First-principles data

formula	space group	theory	remark	photon energy hν at the 1 per micron onset of direct absorption [eV]	computed absorption onset relative to the band gap [eV]	photon energy hν at the 10 per micron onset of direct absorption [eV]	linear absorption coefficient (direct transitions, 589 nm) [per μm]	maximum theoretical PV efficiency for a 0.5-micrometer-thick absorber (direct absorption only) [%]
Cs2NpO2F4	C2/m	r²SCAN shifted to the HSE06 gap	-	6.48	2.25	6.63	0.00	0.0
SrY2O4	Cmcm, No. 63	r²SCAN shifted to the HSE06 gap	-	5.08	0.38	5.99	0.00	0.0
C14H14BrNO	P-1, No. 2	r²SCAN+rVV10 shifted to the HSE06 gap	-	2.82	0.09	2.89	0.00	6.5
Rb2SrV4O12	P4/nbm, No. 125	r²SCAN shifted to the HSE06 gap	-	4.62	0.21	4.96	0.00	0.0
Na2LuWO4(PO4)	Ibca, No. 73	r²SCAN shifted to the HSE06 gap	-	6.51	0.05	6.82	0.00	0.0
Ca2(CN2)Cl2	C2/m, No. 12	r²SCAN shifted to the HSE06 gap	-	6.16	0.16	6.21	0.00	0.0
K2GeO2S	C2/m, No. 12	r²SCAN shifted to the HSE06 gap	-	4.56	0.27	5.55	0.00	0.0
CuZn(SeO3)2	P21/c, No. 14	r²SCAN shifted to the HSE06 gap	-	3.48	0.18	4.01	0.00	1.2
Cu2AlCrO4	P-3m1, No. 164	r²SCAN+U shifted to the HSE06 gap	-	3.84	0.29	4.03	0.00	0.2
Lu3B5O12	Pmna, No. 53	r²SCAN shifted to the HSE06 gap	-	7.61	0.45	8.13	0.00	0.0
K3Tl3PbBr8	R-3m, No. 166	r²SCAN+rVV10 shifted to the HSE06 gap	-	4.42	0.23	4.97	0.00	0.0
CsAgMnBr4	P21/m, No. 11	r²SCAN+U+rVV10 shifted to the HSE06 gap	-	4.29	0.46	5.02	0.00	0.0
C16H24N6O6S2	P-1, No. 2	r²SCAN+rVV10 shifted to the HSE06 gap	-	5.17	0.13	5.17	0.00	0.0
Na2WO2F4	Pbcn	r²SCAN shifted to the HSE06 gap	-	5.95	0.11	6.85	0.00	0.0
Sr2(OH)2IBr	Cm, No. 8	r²SCAN shifted to the HSE06 gap	-	5.26	0.15	6.02	0.00	0.0
Rb3K3CrBr8	C2/m	r²SCAN+U+rVV10 shifted to the HSE06 gap	-	3.10	0.06	5.31	0.00	0.6
Cs2Ge3Cl8	C2/m, No. 12	r²SCAN+rVV10 shifted to the HSE06 gap	-	3.99	0.30	4.39	0.00	0.2
Rb2SrTa2O7	I4/mmm, No. 139	r²SCAN shifted to the HSE06 gap	-	4.77	1.16	5.36	0.00	0.0
CsNa3U4Mo2O20	P-1, No. 2	r²SCAN shifted to the HSE06 gap with spin–orbit coupling	-	3.29	0.06	3.80	0.00	2.1
rhombohedral NdOF	R-3m, No. 166	r²SCAN shifted to the HSE06 gap	4f levels left out	6.05	0.03	7.03	0.00	0.0
PrBr3	P63/m, No. 176	r²SCAN+rVV10 shifted to the HSE06 gap	4f levels left out	4.73	0.23	5.01	0.00	0.0
SrMgCr(PO4)2	P-1	r²SCAN+U shifted to the HSE06 gap	-	4.29	0.03	6.91	0.00	0.0
RbTl2AlF6	R-3m, No. 166	r²SCAN shifted to the HSE06 gap	-	5.80	0.00	5.94	0.00	0.0
TlGeON	Pca21, No. 29	r²SCAN+rVV10 shifted to the HSE06 gap	-	3.60	0.13	3.71	0.00	0.8